{"formula": "orthorhombic CaGaSi", "sg": "No. 47", "xc": "HSE06 hybrid DFT", "density of states within about 0.2 eV of the Fermi level [states/eV per atom]": 0.289}
{"formula": "monoclinic Li3AgBr3I", "sg": "No. 8", "xc": "PET-OMat-S (machine-learned potential)", "bulk modulus [GPa]": 19}
{"formula": "tetragonal Al2Ru", "sg": "No. 123", "xc": "DFT-LDA", "density of states within about 0.2 eV of the Fermi level [states/eV per atom]": 0.186}
{"formula": "tetragonal Al2Te3", "sg": "No. 109", "xc": "GGA-PBEsol", "volume [Å³/atom]": 34.6}
{"formula": "TiO2(B)", "sg": "No. 12", "experimental value": "TiO2 (anatase, I41/amd): smallest direct gap = 3.5 eV", "xc": "HSE06 hybrid DFT", "theoretical smallest direct gap [eV]": 4.582}
{"formula": "hexagonal SrPt2Cd3", "sg": "No. 191", "xc": "GGA-PBEsol", "density of states within about 0.2 eV of the Fermi level [states/eV per atom]": 0.391, "shear modulus (Hill average) [GPa]": 34.99, "Young's modulus (Hill average) [GPa]": 92.93, "elastic constant C11 [GPa]": 114.0, "elastic constant C12 [GPa]": 56.35, "elastic constant C13 [GPa]": 81.39}
{"formula": "tetragonal Sr5OSe4", "sg": "No. 139", "case": "pressurized to 1 GPa", "xc": "r2SCAN meta-GGA", "remark": "without LO-TO splitting", "highest zone-center phonon frequency [cm-1]": 334}
{"formula": "trigonal ordered ZnS0.5Se0.5", "sg": "No. 156", "case": "(0001) plane strained biaxially by +0.5%", "xc": "PET-OMAD-S (machine-learned potential)", "mean lattice thermal conductivity at 300 K [W/(m K)]": 16.26, "lattice thermal conductivity across the c axis at 300 K [W/(m K)]": 17.35, "lattice thermal conductivity along the c axis at 300 K [W/(m K)]": 14.07, "mean lattice thermal conductivity at 300 K with a single isotope of each element [W/(m K)]": 17.01}